Calculated properties

bare (111)-oriented nickel surface, ordered monolayer of the phosphonic acid C11H23O3P (R-PO(OH)2 → RPO3H* + ½ H2, R = undec-10-enyl) by r²SCAN+rVV10 on rev-vdW-DF2 geometries (remark: this kind of calculation missed its lab check) → grafting density σ with minimum energy per molecule (σ = 3.21, 3.85 or 4.81) 4.81 molecules/nm²
amorphous multicomponent oxide with In, Ga and Zn cations in a mole ratio of 1:4:1, O atom (bonded to 1 In, 2 Ga and 1 Zn; 2.93 Å from the defect) at interstitial H (charge +1; as a hydroxyl; nearest metals Ga at 2.5 Å, Ga at 2.6 Å, Ga at 2.6 Å, Ga at 3.1 Å and Ga at 3.2 Å) by DFT (r2SCAN) (remark: such values missed their lab check; a learned potential made the glass) → C_Q(¹⁷O) 3.94 MHz, quadrupole asymmetry parameter η 0.74
cubic diamond (carbon), substitutional N impurity neighboring a substitutional Ge impurity, charge -1, Cs symmetry, atom: the defect's N, with 2 C and 1 Ge as neighbours by DFT (r2SCAN) → largest eigenvalue of the on-site force-constant matrix (all other atoms held fixed) 68.2 eV/Å², middle eigenvalue of the on-site force-constant matrix with all other atoms held fixed 61.3 eV/Å², self-force constant along the softest principal axis with the rest of the lattice frozen 18.2 eV/Å²
zinc-blende indium phosphide [#216], In-site Si neighboring a P-on-In antisite, charge +2, spin 1/2, about Cs symmetry, nucleus: In with 4 P at 2.54 to 2.62 Å, 2.62 Å from the atom with the most spin, mean of 2 alike by PBEsol on HSE06 geometries → ∫(ρ↑ − ρ↓) dV over the atom's Voronoi cell 0.007 electrons
the reaction Ru(cymene)(chd)* → Ru(cyclo[C(CH(CH3)2)CHCHC(CH2)CHCH])(chd)* + H* on Ru(0001) precovered with 5.7 CO per nm², 1.59 nm² cell, chd: 1,3-cyclohexadiene, cymene: p-cymene by harmonic transition-state theory on optB88-vdW//rev-vdW-DF2 (remark: the same calculation in rev-vdW-DF2 missed its lab check on clean surfaces' barriers; may be too fast, as any rise to the separated fragments isn't counted) → 200 °C forward rate constant, log10(k/s⁻¹) 7.4, 300 °C forward rate constant, log10(k/s⁻¹) 8.4, 400 °C forward rate constant, log10(k/s⁻¹) 9.2
antiparallel ZnBr₂ bilayer (CdI₂ structure type) for the AbC AcB-to-AbC BaC sliding transition, sites lettered from the bottom, anions in capitals by optB86b-vdW (remark: not checked against measurements; sensitive to the choice of valence shells) → interlayer BE 16.89 meV/Å^2, interlayer slip barrier 11.64 meV per unit cell, area-normalized sliding barrier 0.964 meV/Å^2, τ_max for interlayer sliding 223 MPa
(101) surface of α-cristobalite SiO₂ with 4.9 Q³ silanols per nm², reaction Zn-O-H* + Ti(OMe)4 → Zn-O-Ti(OMe)3* + MeOH (next cycle's ligand exchange; following O-H* + ZnMe2 → O-ZnMe* + CH4 and then O-ZnMe* + H2O → O-Zn(OH)* + CH4; the grafted Zn is bonded to one O and one OH of the surface), 1.63 nm² cell by transition-state theory on HSE06-D3(BJ)//r²SCAN+rVV10 (remark: r2SCAN+rVV10 missed its lab check on barriers; the products lie above the transition state) → log10(k/s⁻¹) from the adsorbed state at 100 °C 3.2, log10(k/s⁻¹) from the adsorbed state at 200 °C 5.2, log10(k/s⁻¹) from the adsorbed state at 300 °C 6.5, log10(k/s⁻¹) from the adsorbed state at 400 °C 7.4
amorphous indium-gallium oxide (1:2 In:Ga), In atom (with a share of the trapped electrons; neighbours O at 2.13, 2.15, 2.16 and 2.18 Å; nearest metal Ga at 2.55 Å; 2.09 Å from the defect) at an O vacancy (charge 0; the missing O was bonded to 2 In and 1 Ga; nearest metals Ga at 1.4 Å, In at 2.1 Å, In at 2.5 Å, Ga at 2.9 Å and Ga at 3.3 Å) by HSE06 ΔSCF on r²SCAN geometries (remark: not checked against measurements; a learned potential made the glass) → EB(In 3d) − ⟨EB(In 3d, defect-free film)⟩ -0.86 eV
H_i near the Al₂O₃/InP(001) interface with In termination, 0.7 Å into the amorphous Al2O3 from interface 2, the lower cation-terminated (001) face of InP against Al2O3, bonded to 1 O at charge +1, bonded to 1 In at charge -1 by HISS (remark: one site in one model; shallow levels aren't counted; includes a wider rearrangement of the stack; its depth differs with its charge) → charge state with the lowest formation energy at every Fermi level in the InP gap 1 e
quartz-type germania, Ge-site Y, net spin 2 μB at charge +1 and 1 μB at charge 0 by DD-r²SCAN (remark: it has rearranged away from the named sites; the same atoms are lower as another defect; the spin is unsure) → transition level ε(+1/0) measured from the VBM 2.51 eV, transition level ε(+1/0) measured down from the CBM 5.32 eV
(1̄11)-oriented monoclinic HfO₂ with a bare surface, band of the rock of CH3 bonded to Si (the highest in wavenumber of 3 such; 3 modes per cell) at the reacting site after the step SiMe3Cl → SiMe3* + Cl*, 1.3 nm² cell by rev-vdW-DF2 (remark: not checked against measurements; the product may have lower forms) → infrared intensity per cell for polarization perpendicular to the surface 78 km/mol
Br at the Cu(111)/bcc Ta(110) coincidence interface, one solute atom per 0.78 nm², matched at 14:10 surface cells, rotated by 10.2°, Ta strained by 3.1% and -2.7% by RPBE (remark: the same calculation in r2SCAN missed its lab check; an idealized interface, with no sites tried inside the Ta; the conductor would break within itself first) → effect of solute on work of separation, per solute atom, Rice-Wang (positive = cohesion-enhancing, negative = embrittling), Ta-side fracture surface carrying the solute -4.12 eV